Simulation summary

[rev-vdW-DF2] β-Si3N4(0001) with 6.0 NH2/nm² and 6.0 NH/nm², band of the Si-N stretch of NH2 bonded to Si (mixed with the motion of the slab's own bonds; 2 modes per cell) at the reacting site after the step N-H* + Ru(EtCp)(dmpd) → N-Ru(EtCp)* + Hdmpd (dmpd = 2,4-dimethylpentadienyl), cell covering 1.5 square nanometres (remark: not checked against measurements; the product may have lower forms): infrared intensity (per cell, field normal to the surface) = 15 km/mol
[rev-vdW-DF2] Sb substituting for one Si atom in the outermost layer of the Mo/Si-terminated tetragonal MoSi2(110) surface, Sb moves off-site on relaxation (remark: this method missed its lab check on pure metals): substitution energy (Sb taken from gaseous SbH3 minus 3/2 H2, Si returned to solid Si) = -1.64 eV, segregation energy (from the like site 4.5 Å deep, negative if this site is favored) = -2.24 eV
[r2SCAN] amorphous In-Ga-Zn-O (In:Ga:Zn = 3:2:1), In atom (bonded to 5 O; 3.02 Å from the defect) at interstitial H (charge +1; as a hydroxyl; nearest metals Ga at 2.2 Å, Ga at 2.4 Å, Zn at 2.5 Å, In at 3.0 Å and In at 3.0 Å) (remark: not checked against measurements; a learned potential made the glass; without the cell's charged background, about 0.2 eV higher per unit of positive charge; with the core hole its sign may differ): initial-state In 1s binding-energy shift (relative to its element's mean in the defect-free film) = 0.26 eV, initial-state In 1s binding-energy shift (relative to the same atom without the defect) = 0.12 eV
[PBEsol] diffusion of the interstitial C along the Σ11 (113)[1-10] symmetric tilt grain boundary in fluorite CoSi2 (remark: not checked against measurements; the defect's lowest form includes an antisite, and might come apart; some host atoms leave their sites in the lowest form): migration barrier in the easiest direction minus the bulk's = -0.39 eV, migration barrier in the easiest direction minus the bulk's, plus the segregation energy = -1.08 eV
[PBEsol ΔSCF on r2SCAN+rVV10 geometries] bare Mo(110), C atom (bonded to 2 H, N and C; one of 2 alike) of intact adsorbed SiH3(NEt2), coverage 0.89 per nm² (remark: its lab check passed, but had no case like this; at best metastable, as a reacted form is lower): core-level C 1s binding energy (from the Fermi level, calibrated to one measured line) = 285.48 eV
[rev-vdW-DF2//r2SCAN+rVV10] hydroxylated β-Ga2O3(010) with a terminal-OH coverage of 5.8 per nm² and a bridging-OH coverage of 5.8 per nm², reaction O-In(NMe2)2* + H2O → O-In(NMe2)(OH)* + HNMe2 (co-reactant's ligand exchange; following O-H* + In(NMe2)3 → O-In(NMe2)2* + HNMe2; the grafted In is bonded to one O and two OH of the surface), cell cross-section 1.37 nm² parallel to the surface (remark: r2SCAN+rVV10 missed its lab check on barriers; a barrierless path may exist; a higher saddle may lie on the way; the saddle covers only a later part of the step): activation barrier (from the start of the path) = 0.03 eV, transition-state energy (relative to the separated reactants) = -1.06 eV
[rev-vdW-DF2] reaction 2 WOCl4(g) + 3 HCHO(g) → W(s) + WO2Cl2(g) + 3 CO(g) + 6 HCl(g) (remark: this method missed its lab check, putting depositions too far uphill): electronic reaction energy = 3.12 eV, reaction free energy with each gas at 1 bar (200 °C) = -0.69 eV, reaction free energy with each gas at 1 bar (300 °C) = -1.38 eV, reaction free energy with each gas at 1 bar (400 °C) = -2.06 eV
[r2SCAN+rVV10 on rev-vdW-DF2 geometries] bare (10-10)-oriented GaN surface, ordered monolayer of the sulfonic acid C18H38O3S (R-SO3H → RSO3* + H*, R = octadecyl, H* on a surface anion), packing density 2.43 molecules/nm², 2 per supercell (remark: this kind of calculation missed its lab check; such changes were mostly too negative): change in work function on coating (the step in the vacuum level, with no band bending) = -0.39 eV
[RPBE at r2SCAN's lattice] zinc blende silicon carbide, B–H defect pair (B_C–H_i), 3C polytype, charge 0, C2v symmetry, local vibrational mode: the 3rd highest of 3, in a phonon gap (remark: its lab check passed, but had no case like this): harmonic wavenumber = 717 cm-1
[r2SCAN] In2O3 (Ia-3) with Br on 4.17% of the O sites (1.9×10²¹ cm⁻³), periodic array of neutral dopants, at the undoped r2SCAN lattice (remark: not checked against measurements): change from spin-orbit coupling in the Fermi level's depth in the band (undoped host with as many electrons in rigid bands) = -0.002 eV
[DD-RSH-CAM] ordered Mg0.75Cd0.25Te (P-43m, cubic), substitutional Ru impurity at the Mg site, ordered phase of the alloy (remark: spin-orbit coupling matters here, and is left out; less sure for a partly filled d or f shell): transition level above valence band (+1/0) = 0.63 eV, transition level below conduction band (+1/0) = 2.72 eV, transition level above valence band (0/-1) = 2.09 eV, transition level below conduction band (0/-1) = 1.26 eV
[HSE06] V_O–F complex near the a-Al2O3/a-SiO2 interface, depth in a-SiO2 = 1.7 Å, relative to interface 1 (remark: one site in one model; not checked against measurements): passivation reaction energy (negative if exothermic) exchanging atoms with F2 molecules (Fermi level at mid-gap of amorphous Al2O3) = -5.60 eV, passivation reaction energy (negative if exothermic) from HF, releasing 1/2 H2 (Fermi level at mid-gap of amorphous Al2O3) = -2.69 eV
[ωB97X-D3(BJ)] intermediate of the gas-phase ligand exchange Nb(N(CH3)2)5 + AlH(CH3)2 → NbH(N(CH3)2)4 + Al(N(CH3)2)(CH3)2, spin singlet, original and newly formed bonds coexisting: Nb-N distance (bond that the reaction breaks) = 2.35 Å, Nb-N Mayer bond order (bond that the reaction breaks) = 0.37, Al-H distance (bond that the reaction breaks) = 1.68 Å, Al-H Mayer bond order (bond that the reaction breaks) = 0.49, Nb-H distance (bond that the reaction forms) = 1.98 Å, Nb-H Mayer bond order (bond that the reaction forms) = 0.38
[PBEsol on r2SCAN+rVV10 geometries] slab model of the monoclinic HfO2 (-111) surface (P21/c, free-standing, 6 cation layers), 2 Hf of the second cation layer replaced by In, with 1 O vacancy, per 44 Å² cell, no adsorbates (remark: the same calculation in r2SCAN+rVV10 missed its lab check; includes a move of the O vacancy to the surface): segregation energy from the film's middle (negative if favorable) = -0.263 eV per In
[r2SCAN] alpha-quartz SiO2 (P3221), P on O's site, charge +1, C1 symmetry, atom: the defect's P, with 2 Si as neighbours (remark: the ground state's spin is unsure): on-site force constant (stiffest axis, with all other atoms held) = 21.0 eV/Å², on-site force constant (middle axis, with all other atoms held) = 9.13 eV/Å², on-site force constant (softest axis, with all other atoms held) = 2.29 eV/Å²
[RPBE at r2SCAN's lattice] zinc-blende GaAs (F-43m), Ga on As's site next to S on As's site, charge +1, Cs symmetry, atom: the defect's S, with 4 Ga as neighbours (remark: the ground state's spin is unsure): single-atom (Einstein) wavenumber (stiffest axis, with all other atoms held, 64-site cell, one k-point) = 255 cm-1